Simulation summary

Sn$_2$Cd$_2$SbP$_3$ (C2, #5), Nb atom occupying a Sn lattice site by DD-RSH-CAM => (+1/0) CTL above the VBM 0.33 eV, (+1/0) CTL below the CBM 0.46 eV
PtHf$_6$Sb$_2$ (P$\bar{6}$2m, #189) by r²SCAN => EFG V$_{zz}$ (Pt) 29.9 ×10²¹ V/m², EFG asymmetry (Pt) 0.00, EFG V$_{zz}$ (Sb) -0.53 ×10²¹ V/m², modulus of the antimony nuclear quadrupole coupling e²Qq/h 6.90 MHz, highest nuclear quadrupole resonance frequency of antimony 2.07 MHz
VScTe$_2$O$_8$ (P2$_1$/c, #14), Te-on-Sc antisite defect, growth conditions most conducive to defect formation by r2SCAN+rVV10 with HSE06 band edges (remark: further charges may be stable) => formation energy at the VBM for charge state 0 1.58 eV
Ca2AuGe3 (Fmmm) by r²SCAN => EFG V$_{zz}$ (Au) 26.7 ×10²¹ V/m², EFG asymmetry (Au) 0.02, modulus of the gold nuclear quadrupole coupling e²Qq/h 353 MHz, highest nuclear quadrupole resonance frequency of gold 177 MHz